DFT results

Nb$_{11}$ReAl$_4$ (Cc, monoclinic), long dopant–dopant distance; r2SCAN; shortest Re–Re distance 4.803 Å